Calculations on AgBr6LiRu (P-31c) with HSE yield a calculated electronic band gap of 0.93 eV. Calculations on Ag3Sr5 (I4/mcm) with r²SCAN yield an E_f of -0.22 eV atom⁻¹. Calculations on Ga6La5Y (Cmmm) with r²SCAN yield a reflectance (λ = 450 nm) of 64 %, a reflectance (λ = 550 nm) of 64 %, a reflectance (λ = 633 nm) of 61 % and a reflectance (λ = 650 nm) of 62 %. With r²SCAN, we obtain for Ga2In5 (P-1) an electronic density of states at the Fermi level N(EF) of 0.38 per eV per atom. With r²SCAN shifted to the HSE06 gap, we obtain for CaCs2O6P2 (R-3m) a direct absorption onset at α = 1 μm⁻¹ of 7.31 eV, a calculated absorption onset energy minus bandgap of 0.71 eV, a direct absorption onset at α = 10 μm⁻¹ of 7.55 eV, a coefficient of direct absorption for 589 nm light of 0.00 per μm and a theoretical maximum power conversion efficiency of a 0.5 μm thick solar cell from direct absorption of 0.0 %. Calculations on HfNiPd (Amm2) with r²SCAN yield a CIE L* of 75, an a* (CIELAB colour) of -1, a colour coordinate b* of 2 and a CIE 1976 a,b chroma of 2. Calculations on MoScTi2 (P4/mmm) with r²SCAN yield a shortest Ti–Mo bond length of 2.70 Å and a shortest Sc–Ti bond length of 3.10 Å. With r²SCAN, we obtain for HfPd9Y2 (P4/mmm) an abs. cross section per particle volume (small sphere in water, 400–700 nm) of 7.5 μm²/μm³ and an abs. cross section per particle volume (small sphere in water, 700–1350 nm) of 3.6 μm²/μm³. Calculations on Br6CuRbSc (P1) with r²SCAN+rVV10 yield an E_f of -1.42 eV atom⁻¹. With HSE, we obtain for Br6CeLiRb (P-31c) a calculated electronic band gap of 2.69 eV. With r²SCAN, we obtain for AlCsHP (P6_3mc) a shortest Al–H bond length of 1.65 Å, a shortest Al–P bond length of 2.41 Å and a shortest Cs–H bond length of 2.84 Å. Calculations on Cl9TaTe (P-1) with r²SCAN+rVV10 yield a shear modulus of 7.2 GPa, an E of 18.4 GPa, a transverse contraction ratio of 0.27, a crystal density of 3.49 g cm⁻³, a bulk modulus of elasticity of 13.1 GPa and a universal elastic anisotropy (AU) of 0.65. Calculations on Be2Pd3Sr (P6/mmm) with r²SCAN yield a hyperbolic bandwidth of 0.00 eV and a mean imaginary part of the interband dielectric function from 800 to 2500 nm of 19. With r²SCAN, we obtain for La2PdAl6Si4 (R-3m) an occupation n_3p per Al atom of 2.0, a barycentre of the filled part of the Al 3p band referenced to the Fermi energy of -4.14 eV, an occupation n_3p per Si atom of 3.1 and a barycentre of the filled part of the Si 3p band referenced to the Fermi energy of -3.08 eV. With r²SCAN, we obtain for AcBi2O6Rb3 (P-3m1) an n-type DOS effective mass of 1.5 mₑ, an effective density of states in the conduction band at 300 K of 4.5e+19 per cm³, an energy separation to the next conduction band of 0.68 eV, a mh* of 2.2 mₑ, a density of states effective mass of holes of 5.2 mₑ and an effective density of states in the valence band at 300 K of 2.9e+20 per cm³. Calculations on Cu3Sn (Cmcm) with r²SCAN yield an interband contribution to ε2 at 3 eV of 14 and an interband contribution to ε2 at 5 eV of 7.0. Calculations on C4Ti3W (I4/mmm) with r²SCAN yield an electronic density of states at the Fermi level N(EF) of 0.27 per eV per atom. Calculations on AlLaOY2 (P4/mmm) with r²SCAN yield an abs. cross section per particle volume (small sphere in water, 400–700 nm) of 21 μm²/μm³ and an abs. cross section per particle volume (small sphere in water, 700–1350 nm) of 4.3 μm²/μm³. With r²SCAN, we obtain for Y4Ru2Zn (R-3m) an interband contribution to ε2 at 0.5 eV of 37, an interband contribution to ε2 at 0.75 eV of 31, an interband contribution to ε2 at 1 eV of 29, an interband contribution to ε2 at 1.25 eV of 32, an interband contribution to ε2 at 1.5 eV of 21 and an interband contribution to ε2 at 2 eV of 21. Calculations on Nb2NiPd (P4/mmm) with r²SCAN yield a magnitude of the Ni quadrupole coupling constant of 7.84 MHz, a maximum nickel nuclear quadrupole resonance (NQR) frequency of 3.92 MHz, an electric field gradient Vzz at Pd of -0.26 ×10²¹ V/m², an electric field gradient asymmetry η at the palladium nucleus of 0.00, a magnitude of the Pd quadrupole coupling constant of 4.08 MHz and a maximum palladium nuclear quadrupole resonance (NQR) frequency of 1.22 MHz. Calculations on Sr3NpO6 (R-3) with r²SCAN yield a valence-band separation Ev1 − Ev2 within the VBM spin channel of 0.86 eV and an energy separation between the spin-up and spin-down valence-band maxima of 0.02 eV. With r²SCAN, we obtain for SrZn3(CO3)4 (R32) a bulk elastic modulus of 117 GPa. Calculations on TlMgMnTe3 (P21/m) with r²SCAN+rVV10 yield a maximum integrated spin magnetization within an atomic sphere of 4.07 Bohr magnetons. With r²SCAN, we obtain for GeRh2Zn (Fm-3m) a V/N of 13.5 Å³/atom. Calculations on AlHfRh2 (I4/mmm) with r²SCAN yield a bulk elastic modulus of 205 GPa. With r²SCAN, we obtain for AmCuS2 (P2_1/c) a spontaneous magnetization of 0.90 T and a spin polarization ratio at the Fermi level of 100 %. With r²SCAN, we obtain for AlGa3Mg4Sr2 (P-4m2) an average QTAIM charge of Sr of 1.33 e, an average QTAIM charge of Mg of 1.33 e, an average QTAIM charge of Ga of -2.23 e and an average QTAIM charge of Al of -1.27 e. Calculations on Mg2IrPt (P4/mmm) with r²SCAN yield an interband contribution to ε2 at 3 eV of 8.0 and an interband contribution to ε2 at 5 eV of 5.5. Calculations on NiPt5Rh6 (Immm) with r²SCAN yield a V/N of 14.2 Å³/atom. Calculations on RbSc3O5 (Pnma) with r²SCAN + SOC yield a spin-splitting energy ΔE (VB) of 0.00 meV, a linear-in-k valence-band spin-splitting parameter of 0.00 eV Å, an energy separation of the spin-split conduction bands of 0.00 meV and a k-linear conduction-band spin-splitting coefficient of 0.00 eV Å. With r²SCAN, we obtain for Cr3S2Se2 (C2/m) an E_f of -0.91 eV atom⁻¹. Calculations on AlRhTi (P6_3/mmc) with r²SCAN yield an abs. cross section per particle volume (small sphere in water, 400–700 nm) of 16 μm²/μm³ and an abs. cross section per particle volume (small sphere in water, 700–1350 nm) of 4.8 μm²/μm³.